Computed values

| Compound | Symmetry | System | Theory | Remark | Result |
|---|---|---|---|---|---|
| HfO$_2$ in the tetragonal P42/nmc structure with Y replacing 12.5% of the cations, charge-balanced by vacancies on 3.12% of the O sites | - | in-plane lattice fixed to the polar phase's (001) plane at +2% biaxial strain, most stable orientation of this phase, one Hf$_{28}$Y$_4$O$_{62}$ special quasirandom structure | DFT-r2SCAN | not checked against measurements; the tetragonal cell is distorted, and is tetragonal only on average | average high-frequency dielectric constant ε$_∞$ 4.48 |
| single W atom adsorbed on the Ti(0001) surface at a biaxial tensile strain of 3% | - | - | transition-state theory on RPBE | not checked against measurements; functionals disagree on its spin; the prefactor is assumed, and may be tenfold off | hopping rate per path in the easiest direction at 25 °C 2.5e+10 s⁻¹; hopping rate per path in the easiest direction at 100 °C 9.4e+10 s⁻¹; hopping rate per path in the easiest direction at 250 °C 4.7e+11 s⁻¹ |
| alpha-Al2O3 | R-3c | S on O's site, charge +1, spin 1/2, about C2 symmetry, nucleus: S with 4 Al at 2.13 to 2.28 Å, part of the defect and with the most spin | DFT-HSE06 | this charge is never the stable one; the isotropic part lacks core polarization | ³³S HFC tensor principal component (smallest in magnitude) -46.8 MHz; intermediate-magnitude principal value of the ³³S hyperfine tensor -47.3 MHz; largest-magnitude principal value of the ³³S hyperfine tensor 170 MHz |
| Si-C scission of SiF$_3$-C$_2$H$_5$ by HF$_2$⁻ in water, modelling a low-k film before or after plasma exposure | - | 3 extra explicit H2O, [etchant] = 1 M, associative pathway | r2SCAN-D4/SMD//B3LYP-D4 | this method missed its lab check | ΔG‡ at 25 °C (maximum rise in G from the reactants or any prior minimum) 95.5 kJ/mol; base-10 logarithm of the per-bond Eyring rate in s⁻¹ at 25 °C and an etchant concentration of 1 mol L⁻¹ -3.9 |
| In-Ga-Zn oxide (amorphous, 1:2:1 metal atomic ratio) | - | O atom (bonded to 3 Ga; 2.62 Å from the defect) at an O vacancy holding one H (charge -1; as H on metal; the missing O was bonded to 1 In, 1 Ga and 1 Zn; nearest metals Ga at 1.6 Å, Zn at 1.7 Å, In at 2.5 Å, Zn at 3.2 Å and Ga at 3.2 Å) | DFT-r2SCAN | not checked against measurements; a learned potential made the glass; metals trap two of the electrons, and in HSE06 such forms are almost never as stable as charge +1; without the cell's charged background, about 0.2 eV higher per unit of positive charge; with the core hole its sign may differ | O 1s binding energy shift without final-state effects, relative to the O average in the defect-free film 0.21 eV; O 1s binding energy shift without final-state effects, relative to the same atom in the absence of the defect -0.48 eV |
| In-Ga-Zn oxide (amorphous, 2:1:3 metal atomic ratio) | - | Zn atom (bonded to 4 O; 3.84 Å from the defect) at an O vacancy holding one H (charge -1; as H on metal; the missing O was bonded to 3 In and 1 Zn; nearest metals In at 2.0 Å, In at 2.1 Å, Zn at 2.4 Å, Zn at 3.2 Å and Zn at 3.2 Å) | HSE06 on r2SCAN geometries | such values missed their lab check; a learned potential made the glass; it may ionize in a larger cell; metals trap two of the electrons, and in HSE06 such forms are almost never as stable as charge +1; includes a lasting rearrangement of the glass | nuclear quadrupole coupling constant C_Q of ⁶⁷Zn 22.3 MHz |
| bare (0001)-oriented β-Si$_3$N$_4$ surface | - | Si atom (bonded to 3 C and N; Si-C 1.86 to 1.88 Å, Si-N 1.88 Å) of intact adsorbed SiMe3(NHSiMe3), θ = 0.67 nm⁻² | HSE06 ΔSCF on r2SCAN+rVV10 geometries | not checked against measurements; the surface is metastable, as it has a lower form; at best metastable, as a reacted form is lower | shift in Si 2p3/2 binding energy relative to Si bonded to N and 3 C in SiMe3(NHSiMe3) gas 1.02 eV |
| amorphous Ga-Zn mixed oxide with a molar Ga-to-Zn ratio of 1:5 | - | O atom (bonded to 1 Ga and 3 Zn at 1.87 to 2.09 Å), pristine, quenched model 6 | HSE06 on r2SCAN geometries | such values missed their lab check; a learned potential made the glass; the sign means little, as η is near 1 | NQCC C_Q for ¹⁷O -3.29 MHz |
| Ge(100)-(2×1):H with H–Ge–Ge–H dimers | - | O atom (in Cl2MoO2; bonded to Mo) of reacted MoO2Cl2 (inserted into a surface Ge-Ge bond), θ = 0.78 nm⁻² | r2SCAN on r2SCAN+rVV10 geometries | other products may be lower | Bader atomic charge q(O) in the electronic ground state -0.74 e |
| bare Ir(111) | - | N atom (in C4H12N2Ti; bonded to 2 C and Ti, and to Ir of the surface) of the adsorbed product of the step Ti(NMe2)3* → Ti(NMe2)2* + NMe2* (earlier: Ti(NMe2)4 dissociates at its bond to NMe2), coverage 0.98 per nm² | r2SCAN ΔSCF on r2SCAN+rVV10 geometries | not checked against measurements; the product may have lower forms | N 1s binding energy shift with respect to N bound to 2 C and one Ti in gas-phase TDMAT (work function of the adsorbate-free surface added) 1.21 eV; initial-state part of the N 1s shift (relative to N bonded to 2 C and Ti in gaseous Ti(NMe2)4, after adding the adsorbate-free surface's work function) 3.46 eV; final-state (screening) part of the N 1s shift (relative to N bonded to 2 C and Ti in gaseous Ti(NMe2)4, after adding the adsorbate-free surface's work function) -2.25 eV |
| periclase (MgO) | - | Bi$_{\mathrm{Mg}}$, defects of charge +3 at 1 × 10²⁰ cm⁻³, no scattering by free electrons or holes | r2SCAN + T-matrix and Boltzmann transport | this method missed its lab check on dopants that give free carriers; the defect's scattering is probably a little low | mode-averaged phonon-defect scattering rate at ν = 2 THz 8.2 ns⁻¹; mode-averaged phonon-defect scattering rate at ν = 3 THz 120 ns⁻¹; mode-averaged phonon-defect scattering rate at ν = 4 THz 490 ns⁻¹; mode-averaged phonon-defect scattering rate at ν = 6 THz 120 ns⁻¹; mode-averaged phonon-defect scattering rate at ν = 8 THz 150 ns⁻¹; mode-averaged phonon-defect scattering rate at ν = 12 THz 240 ns⁻¹ |
| Al2 Cu1 | I4/mcm | O-S interstitial pair, θ-phase supercell with 96 lattice sites | RPBE on rescaled r2SCAN geometries | not checked against measurements; the lone S has another site of nearly the same energy; may not be converged with the k-mesh | binding energy (most stable structure identified, positive for attraction and negative for repulsion) 0.099 eV |
| SiH$_3$N(CH$_3$)$_2$ on IrSi(011) (axes b < a < c), Si termination, precovered with 7.6 Cl per nm² | - | periodic surface cell of 1.57 square nanometres | rev-vdW-DF2 | it may split as it lands | C–N bond distance in the adsorbate 1.45 Å; N–Si bond distance in the adsorbate 1.74 Å; longest Si–H bond in the adsorbed species 1.50 Å |
| H$_3$PO$_4$-induced In–O bond scission in In(OH)$_2$(H$_2$O)-OSi(OH)$_3$ (a cluster representing indium silicate) in water | - | 1 M etchant, 3 more waters treated explicitly, bond from the metal to the incoming group forms first | r2SCAN-D4/SMD//B3LYP-D4 | this method missed its lab check; the metal has fewer neighbors than in many solids, so may react far more easily than its film; the metal may hold too few waters; ωB97M-V's barriers on metals are below measured ones; forms with a further bridge, which can be much lower, were left out | ΔG‡ at 25 °C (maximum rise in G from the reactants or any prior minimum) 47.6 kJ/mol; base-10 logarithm of the per-bond Eyring rate in s⁻¹ at 25 °C and an etchant concentration of 1 mol L⁻¹ 4.5 |
| InGaZnO$_4$ (amorphous) | - | reaction Zn-O + NH3 → Zn-NH2 + H-O of one molecule with one Zn-O bond, averaged over 2 representative bonds | r2SCAN+rVV10 | barely checked against measurements; a learned potential made the glass; probably about 0.2 eV too low, to judge by coupled cluster on molecules; the search is unsure in glasses with a metal; the molecule may have easier ways to react; at some sites the attacked bond doesn't fully break | saddle-point energy (isolated molecule + pristine glass taken as zero) 1.87 eV |
| bond cleavage in SiH$_4$* giving SiH$_3$* + H* on Si-terminated C54-TiSi$_2$(111) after preadsorption of 15.4 F atoms nm⁻² | - | periodic surface cell of 1.36 square nanometres | harmonic transition-state theory on optB88-vdW//rev-vdW-DF2 | the same calculation in rev-vdW-DF2 missed its lab check on clean surfaces' barriers; the layer has a lower arrangement that the search missed; the surface itself rearranges; counts from the reactant's rearranged layer; may include a further rebuilding of the surface; the barrier may be too low, as DFT didn't follow the whole path | base-10 logarithm of the reaction probability per incident gas molecule at 300 °C, if not blocked by the layer -12.9 |